compound	system	method	remark	result
a-TiO₂ slab with 4.1 surface OH per nm²	reaction MoCp2H2 → MoH(C5H5)2* + H* (MoCp2H2 = bis(cyclopentadienyl)dihydridomolybdenum), at a gas pressure of 10 Pa, in a 1.46 nm² simulation cell	transition-state theory on HSE06-D3(BJ)//r²SCAN+rVV10	r2SCAN+rVV10 missed its lab check on sticking probabilities; one patch of a glass that a learned potential made; with estimated vibrations	log10 of the surface reaction rate constant relative to the adsorbed state, k in s⁻¹, T = 250 °C -4.7
Ba-doped polar orthorhombic ZrO₂ (Pca2₁) with Ba on 3.12% of cation sites and charge-compensating vacancies on 1.56% of O sites	film orientation (111), +1% biaxial strain, Zr₃₁BaO₆₃ simulation cell, one quasi-random structure	r²SCAN+rVV10	-	volume per cation 34.59 Å^3; avg. polar displacement of anions vs. ideal fluorite lattice sites 0.280 Å; average in-plane stress (positive = tensile, negative = compressive) 3.0 GPa
tetragonal (P42/nmc) Hf0.5Zr0.5O2 with In on 3.12% of the cation sites and Ta on 3.12% of the cation sites	stress-free, one quasi-random Hf15Zr15InTaO64 cell	DFT (PBEsol)	not checked against measurements; the cell is held, and may deform if free	average high-frequency dielectric constant ε∞ 5.39
non-crystalline In–Ga–Zn oxide with [In]:[Ga]:[Zn] = 1:2:1	O atom (neighbours Ga at 1.92 Å (which has 4 O), Zn at 1.99 Å (4 O), Ga at 2.06 Å (3 O), In at 2.39 Å (6 O); 3.6 Å from the defect) at an O vacancy (charge 0; the missing O was bonded to 3 Ga; nearest metals Ga at 1.6 Å, Ga at 1.8 Å, Ga at 2.4 Å, Zn at 2.7 Å and Ga at 3.5 Å), 1 eV smearing, energy calibration from the experimental ZnO peak position	r²SCAN with half a core hole	such values missed their lab check; a learned potential made the glass	oxygen K-edge photoabsorption onset (defined by σ reaching 0.25 Mb) 532.65 eV; centre of gravity of the oxygen K-edge X-ray absorption spectrum over 528–548 eV 538.29 eV; photon energy of the 1st of 2 absorption maxima at the oxygen K edge 534.6 eV; photon energy of O K-edge absorption peak 2 of 2 538.2 eV
alpha-quartz SiO₂	rhenium incorporated on the silicon sublattice, dopant-favourable growth limit, (Δμ_Re, Δμ_Si) = (0, -4.13) eV with respect to the elements	r²SCAN with HSE06 band edges	the defect may not keep this charge in a larger cell; an unsure finite-size correction; not checked against measurements	formation energy at the VBM for charge state -4 31.82 eV
Tl interstitial in a-Si₃N₄	defect charge +3, EF at mid-gap, mean over cells (lowest-energy site in each)	PBEsol on r²SCAN geometries	not checked against measurements; a learned potential made the glass; charge or spin leaves the guest in some cells; the guest binds to a flaw of the glass in some cells	E_sol (ref. bulk Tl) 4.86 eV; insertion energy relative to an isolated Tl atom 2.47 eV
a-InGaZnO₄	O atom (bonded to 2 In and 2 Zn; 2.58 Å from the defect) at interstitial H (charge -1; as H on metal; nearest metals Ga at 1.8 Å, In at 2.0 Å, Zn at 2.3 Å, Ga at 2.9 Å and In at 3.2 Å)	r2SCAN meta-GGA	such values missed their lab check; a learned potential made the glass; usually not the lowest form at this charge; includes a lasting rearrangement of the glass	¹⁷O QCC (C_Q) 1.03 MHz; η (EFG) 0.18
bare (110) face of molybdenum	reaction ZnEt2 → ZnEt* + Et* (ZnEt2 = diethylzinc) at a full inhibitor layer of aniline (bound by aniline → C6H6N* + ½ H2; 2.6 per nm²), less one molecule per cell,, at a gas pressure of 10 Pa, in a 1.54 nm² simulation cell	transition-state theory on r²SCAN+rVV10	not checked against measurements; from a constrained structure, not a true saddle; with estimated vibrations	activation energy of the reaction from the adsorbed state, from the local Arrhenius slope at 250 °C 0.25 eV; log10 of the pre-exponential factor for the reaction from the adsorbed state in s⁻¹ at 250 °C 13.2; log10 of the surface reaction rate constant relative to the adsorbed state, k in s⁻¹, T = 250 °C 10.8; log10(k_−1/s⁻¹) for the reverse step at 250 °C 5.7; lg of the reactive collision probability at the surface at 250 °C 0.0
InMe3 adsorbed on fluorinated rutile SnO2(110), with 4.7 terminal F and 4.7 bridging F per nm²	coverage 0.78 per nm², reacted: split into InC2H6 (on F) and CH3 (on F), 1 In-C bond opened	r²SCAN+rVV10	electrons probably enter the slab's conduction band, so it's sensitive to the cell and method	net Bader charge of the original adsorbate species 1.57 e; vacuum level shift upon adsorption -3.19 eV
diffusion of subsurface F toward the Si-terminated CoSi₂(111) surface	fluorine at 2.0 atoms/nm², resurfacing from the most favorable site at most 2.58 Å deep to the most favorable surface site	rev-vdW-DF2 + harmonic transition-state theory	not checked against measurements; the thin clean slab is slightly more stable with its upper planes slid; the saddle leads to a state with a displaced host atom	log₁₀[k(200 °C)/s⁻¹] 3.2; log₁₀[k(300 °C)/s⁻¹] 4.9; log₁₀[k(400 °C)/s⁻¹] 6.1
lutetium-doped wurtzite AlN (8.33% of cation sites)	(0001) film, +3% biaxial strain, one Al₄₄Lu₄N₄₈ SQS, single-domain	DFT-LDA	not checked against measurements	elastic tensor component C11 317 GPa; elastic tensor component C12 111 GPa; elastic tensor component C13 117 GPa; elastic tensor component C33 235 GPa; elastic tensor component C44 121 GPa
isolated neutral Ne–Sr diatomic system	lowest electronic state obtained, classical binary collision, repulsive part of the potential only, strontium on neon at rest, incident energy in the lab frame	scalar-relativistic r²SCAN	not checked against measurements	nuclear stopping power per unit atomic number density at 534 eV 512 eV Å²; nuclear stopping power per unit atomic number density at 1603 eV 873 eV Å²; nuclear stopping power per unit atomic number density at 5342 eV 1440 eV Å²; nuclear stopping power per unit atomic number density at 16026 eV 1930 eV Å²
Ru(0001)-(1×1)-H with H in all fcc hollows	F atom (in CHF2; bonded to C; one of 2 alike) of reacted CF2 (turned into CHF2 (with H from the slab, on Ru)), adsorbate coverage of 0.99 per nm²	r²SCAN on r²SCAN+rVV10 geometries	other products may be lower	Bader effective charge of fluorine in the ground state -0.67 e; Bader charge on F in the core-hole state, including the charge of the hole 0.03 e; increase in the adsorbate's Bader electron population with the core hole (an overestimate of the charge transfer) 0.49; spread of initial-state F 1s binding-energy shifts over like sites (maximum minus minimum) 0.24 eV
GaN (101̄0) surface, otherwise clean	reaction Cl* + H* → HCl(g) (recombinative desorption) at two bonded surface atoms (Ga-Cl and N-H), lateral cell area of 1.32 nm²	rev-vdW-DF2//r²SCAN+rVV10	r2SCAN+rVV10 missed its lab check on barriers; no saddle was found	forward reaction barrier, Ea,fwd 2.89 eV
(0001)-oriented wurtzite Al₀.₆₇Sc₀.₃₃N between shorted (111)-oriented aluminum electrodes	8 cation planes thick, ordered alloy with zigzag chains of the rarer cation, fcc Al strained to fit the film, abrupt single-domain model, with 2/3 N added for each outermost cation at its top interface, polarized toward the top interface	LDA on r²SCAN+rVV10 geometries	not checked against measurements; an electrode reconstructed; an electrode reconstructed in the reference capacitor; includes any change in the interface's reconstruction	energy change on adding nitrogen to the stoichiometric interface from N₂ at 0 K, no correction applied -2.87 eV per N added
isolated neutral Ti–La diatomic system	zero of energy at infinitely separated atoms, lowest electronic state obtained	scalar-relativistic ωB97M-V	not checked against measurements	interaction potential at an internuclear distance of 2.2 Å -1.051 eV